DFT results

Calculations on HfSiC2 in Cm, No. 8 with DFT (PBEsol) yield a mean atomic volume of 12.9 Å³ per atom.
Calculations on CaZn2PBi in Pmmm, No. 47 with DFT (PBEsol) yield a volumetric mass density of 5.986 g/cm^3, a nearest-neighbor distance averaged over all atoms of 2.604 Å, a lattice parameter a of 3.777 Å, a length of lattice vector b of 5.422 Å, a c-axis length of 5.565 Å and a mean distance d_avg of the 2 nearest atoms from the Bi site of 3.044 Å.
With DFT (PBEsol), we obtain for ordered Sc0.25Ga0.25Al0.5N in P-42m, No. 111 ([001]–[100] shear strain: +0.75%) (remark: doubtful) a direction-averaged hole mass mh (harmonic mean) of 2.551 m0.
Calculations on Li6NbAsO8 in P2, No. 3 with RPBE (remark: doubtful) yield a direction-averaged hole mass mh (harmonic mean) of 1.892 m0.
Calculations on ordered Ga0.625Al0.375N in P3m1, No. 156 with PET-MAD-S 1.6 (machine-learned potential) yield a formation energy of -1.04 eV/atom.
Calculations on HfTa2WC4 in R3m, No. 160 (under biaxial strain of -1% in the (0001) plane) with MACE-MPA-0 (machine-learned potential) yield a ΔE vs. the undeformed cell of 4.357 meV per atom and a mean in-plane stress σ∥ (positive = tensile) of -6.293 GPa.
Calculations on ordered Ga0.5Al0.5P in P-4m2, No. 115 (-2.4% (100) biaxial strain, out-of-plane dimension fixed) with RPBE+D3 yield a direction-averaged hole mass mh (harmonic mean) of 0.295 m0, a ΔE vs. the undeformed cell of 16.13 meV per atom and a mean in-plane stress σ∥ (positive = tensile) of -5.386 GPa.
With PBE+D3(BJ), we obtain for CdGeO2Br2 in Pmm2, No. 25 (under 6 GPa pressure) a lattice parameter a of 3.351 Å, a length of lattice vector b of 3.619 Å, a c-axis length of 8.458 Å, a volumetric mass density of 6.100 g/cm^3, a nearest-neighbor distance averaged over all atoms of 2.154 Å and a shortest bond length from Cd to its first coordination sphere of 2.174 Å.
Calculations on Sc4In3N7 in R-3m, No. 166 (under biaxial strain of -2% in the (0001) plane) with PET-OMAD-S (machine-learned potential) yield a mean atomic volume of 11.4 Å³ per atom.
With HSE06 hybrid DFT, we obtain for a sheet of BiSbSe3 (remark: doubtful) an ionization potential of 5.95 eV.
With r2SCAN meta-GGA, we obtain for PdAu2In3 in Cmmm, No. 65 (under biaxial strain of -1% in the (100) plane) a longest In bond length in the first coordination shell of 3.274 Å and a relative change in the (100) interplanar spacing of 0.992 %.
Calculations on Ba3Au2 in R-3, No. 148 (under biaxial strain of -2% in the (0001) plane) with DFT (PBEsol) yield an electronic DOS in a window of about ±0.4 eV centered on the Fermi energy of 0.852 states/eV per atom, a ΔE vs. the undeformed cell of 2.745 meV per atom and a mean in-plane stress σ∥ (positive = tensile) of -0.663 GPa.